an Ir atom inserted into amorphous LaAlO3 (defect charge +2, EF at mid-gap, mean over cells (lowest-energy site in each)) was studied in r2SCAN+rVV10 on r2SCAN geometries (remark: not checked against measurements; a learned potential made the glass), where its incorporation energy with respect to bulk Ir equals 3.06 eV and its E_sol (ref. free Ir atom) equals -4.52 eV. Within PBEsol on r2SCAN geometries, an extra W atom in hydrogenated amorphous silicon carbonitride (SiCN:H) with 21% H (charge +3, Fermi level at mid-gap, mean over cells' lowest sites) (remark: not checked against measurements; the glass is a bond-switching model; the guest binds to a flaw of the glass in some cells; the glass settled further in some cells) is found to have an incorporation energy with respect to bulk W of 4.63 eV and an E_sol (ref. free W atom) of -4.51 eV. Within r2SCAN+rVV10 on rescaled r2SCAN geometries, a Cl interstitial defect (Cl_i) in RuO2 (space group P4_2/mnm, no. 136) (ground-state site, kick-out geometry with Cl on the O site, Cl neighbors: 3 Ru and 8 O, matrix O shifted off-lattice, Cl source: HCl, by-product: H2) (remark: not checked against measurements; run without spin, though r2SCAN would give the crystal moments) is found to have a heat of solution without zero-point correction of 5.98 eV and an energy of dissolution (r2SCAN ZPVE included) of 6.00 eV. A Sn-on-Mo substitution (Sn_Mo) in Mo3Al (space group Pm-3n, no. 223) was studied in optB86b-vdW on r2SCAN geometries (remark: not checked against measurements), where its dissolution energy of Sn with elemental bulk Sn and Mo as reference states equals 2.25 eV.